Computed values

LDA on r2SCAN+rVV10 geometries predicts that a Pca2_1 Hf₀.₅Zr₀.₅O₂ (001) slab in vacuum (6 cation layers) (polar axis c, Hf and Zr in alternate planes, 1×2 cell, with 2 × (OH⁻ added on the positive face and H⁺ added on the negative face), doped with 1 Ba for Hf and 1 O vacancy per 53 Å² cell, dopants in the middle layers) (remark: not checked against measurements; includes a rearrangement of a face; sensitive to the arrangement of H; its sign can depend on which middle layer the dopants took) has a change in the vacuum level difference across the slab relative to the undoped slab (positively polarised face minus negatively polarised face) of -0.42 eV.
r2SCAN+rVV10 on rev-vdW-DF2 geometries predicts that an ordered monolayer of the alcohol C12H26O (R-OH → RO* + ½ H2, R = dodecyl) on bare Co(0001) (5.44 molecules per nm², 2 per cell) (remark: this kind of calculation missed its lab check; such changes were mostly too negative) has a change in work function after coating (Δφ) of -2.16 eV.
r2SCAN+rVV10 predicts that polar orthorhombic (Pca21) HfO2 with Sr on 3.12% of the cation sites and Mo on 3.12% of the cation sites (stress-free, one quasi-random Hf30SrMoO64 cell, lowest unconstrained path found for polarization reversal in 32 formula units) has a V‡ per cation site of 33.50 Å3 and a theoretical energy gap (at the transition state) of 2.64 eV.
HSE06 ΔSCF on r2SCAN+rVV10 geometries gives an N atom (bonded to 2 C and Ta, and to Ga of the surface) of intact adsorbed Ta(NMe2)5 on a-InGaZnO₄ (6.9 OH/nm²) (coverage 0.86 per nm²) (remark: not checked against measurements; one small patch, and a learned potential made the glass; the surface is metastable, as it has a lower form; at best metastable, as a reacted form is lower) a N 1s core-level shift referenced to N with 2 C neighbours and one Ta neighbour in Ta(NMe2)5 vapour, averaged over 5 such atoms of 0.13 eV.
HISS predicts that oxygen interstitial near the heterointerface of an amorphous HfO₂ film on amorphous In₃GaZn₂O₈ (0.8 Å into the amorphous HfO2 from interface 2, bonded to 3 Hf + 1 Zn at charge 0, bonded to 3 Hf + 1 Zn at charge -2) (remark: one site in one model; shallow levels aren't counted) has a lowest-formation-energy charge state with the Fermi level at the valence band edge of amorphous In₃GaZn₂O₈ of 0.00 e and a charge state of lowest formation energy at the conduction band minimum of amorphous In₃GaZn₂O₈ of -2 e.
r2SCAN predicts that O trapped at a vacancy of Si in Ti3SiC2 (space group P63/mmc) (O next to 3 Ti, including the vacancy's formation, O taken from O2 gas, removed Si referred to the pure element) (remark: not checked against measurements) has a solution energy without ZPE correction of -2.04 eV and an E_sol (with ZPE) of -2.01 eV.
r2SCAN with a full core hole predicts that an O atom (neighbours In at 2.08 Å (which has 4 O), In at 2.10 Å (6 O), In at 2.11 Å (5 O), In at 2.23 Å (6 O); 2.82 Å from the defect) at an O vacancy (charge +2; the missing O was bonded to 4 In; nearest metals In at 2.4 Å, In at 2.6 Å, In at 2.6 Å, In at 2.7 Å and Ga at 3.8 Å) in amorphous In-Ga-Zn-O (In:Ga:Zn = 3:2:1) (1 eV broadening, energy scale calibrated to ZnO's measured peak) (remark: not checked against measurements; a learned potential made the glass) has an O K-edge XANES peak height (absolute cross section, peak 1 of 4) of 0.79 Mb, an oxygen K-edge photoabsorption cross section at peak 2 of 4 of 0.88 Mb, a σ_peak (O K-edge XAS, peak 3 of 4) of 0.84 Mb and an O K-edge absorption cross section at the 4th of 4 peaks of 0.70 Mb.
r2SCAN ΔSCF predicts that C on O's site next to Mo on In's site in bixbyite In2O3 (space group Ia-3) (charge +1, on the In site with 6 O at 2.13 to 2.23 Å, atom: Mo with 1 C at 1.78 Å and 5 O at 1.95 to 2.43 Å, part of the defect) (remark: such values missed their lab check, which had only other elements; less sure, as charge may have moved towards the hole) has a Mo 3d BE shift referenced to the molybdenum-on-indium defect with charge +3 of -2.76 eV and a core-hole screening contribution to the Mo 3d binding-energy shift with respect to substitutional Mo_In with charge +3 of 0.04 eV.
RPBE-D3//r2SCAN+rVV10 predicts that RuCp2 adsorbed on bare monoclinic WO3(001) (coverage 0.92 per nm², intact) (remark: not checked against measurements; the gap nearly closes, so it's sensitive to the cell and method) has a ΔE_ads (negative means binding) of -0.98 eV.
rev-vdW-DF2 gives SiHI2 adsorbed on Si-terminated PtSi(011) (axes b < a < c) precovered with 10.1 F per nm² (1.58 nm² cell) (remark: the surface itself rearranges; the layer rearranges into a lower form than its reference; an adsorbed state may be short-lived; the layer has a lower arrangement that the search missed; may include a further rebuilding of the surface) a minimum Si-Si bond length between adsorbate and surface of 2.43 Å, a longest I–Si bond in the adsorbed species of 2.45 Å and a r(Si–H) within the adsorbate of 1.49 Å.
HSE06 on r2SCAN geometries predicts that a Zn atom (bonded to 4 O at 1.97 to 2.09 Å) in amorphous In-Zn-O with In:Zn = 2:1 (defect-free, quenched sample 3) (remark: such values missed their lab check; a learned potential made the glass; the sign means little, as η is near 1) has a C_Q (e²qQ/h) of ⁶⁷Zn of -22.2 MHz.
RPBE on r2SCAN geometries gives vacancy-assisted Mn migration in cubic W (space group Pm3̄n) (on W's site, paired with a vacancy of W) (remark: the same calculation in r2SCAN missed its lab check on differences between solutes) an intrinsic diffusion activation energy (equilibrium vacancies) of 6.18 eV and an activation energy of diffusion at a fixed vacancy concentration of 2.71 eV.
ωB97M-V/SMD//B3LYP-D4 predicts that Mo–O bond cleavage in MoO₂(OH)-OMoO₂OH (a cluster model of MoO₃) by Cl⁻ in aqueous solution (3 further explicit waters, etchant at 1 mol/L, a path on which the metal first binds the new group) (remark: this method missed its lab check; the vibrations don't confirm a saddle; the metal has fewer neighbors than in many solids, so may react far more easily than its film; the metal may hold too few waters; ωB97M-V's barriers on metals are below measured ones; forms with a further bridge, which can be much lower, were left out) has a gas-phase electronic contribution to the activation free energy at 25 °C of 43.8 kJ/mol, a continuum solvation contribution to the Gibbs energy of activation at 25 °C of 5.9 kJ/mol, a ΔZPE‡ at 25 °C of -7.5 kJ/mol, a ΔH_therm contribution to ΔG‡(25 °C) of -2.2 kJ/mol and a -TΔS term in the Gibbs free energy barrier at 25 °C of 1.8 kJ/mol.
PBEsol on r2SCAN geometries gives vacancy-assisted K migration in hexagonal MoC (space group P6̄m2) (on Mo's site, paired with a vacancy of Mo, rich limits set by the pure elements or spontaneous vacancies, ignoring other compounds) (remark: the same calculation in r2SCAN missed its lab check; diffusion in real samples may be far faster) an activation energy of diffusion with equilibrium vacancies, Mo-rich of 7.81 eV and an activation energy of diffusion with equilibrium vacancies, C-rich of 7.36 eV.
r2SCAN predicts that vacancy-assisted Zn migration in cubic RuTi (space group Pm3̄m) (on Ru's site, paired with a vacancy of Ru, rich limits set by the pure elements or spontaneous vacancies, ignoring other compounds) (remark: this method missed its lab check; an upper bound; diffusion in real samples may be far faster) has an activation energy of diffusion with equilibrium vacancies, Ru-rich of 7.05 eV and an activation energy of diffusion with equilibrium vacancies, Ti-rich of 5.36 eV.
r2SCAN predicts that an O atom (of a hydroxyl; neighbours Ga at 1.87 Å (which has 4 O), Ga at 1.91 Å (4 O); H at 1.009 Å; 1.01 Å from the defect) at interstitial H (charge +1; as a hydroxyl; nearest metals Ga at 2.4 Å, Ga at 2.5 Å, Ga at 2.5 Å, Zn at 3.0 Å and Ga at 3.1 Å) in amorphous Ga-Zn-O with Ga:Zn = 5:1 (remark: not checked against measurements; a learned potential made the glass; without the cell's charged background, about 0.2 eV higher per unit of positive charge; with the core hole its sign may differ) has an O 1s binding energy shift in the initial-state approximation, relative to the O mean in the pristine film of 1.28 eV and an initial-state chemical shift of the O 1s XPS binding energy from the same atom's defect-free value of 1.58 eV.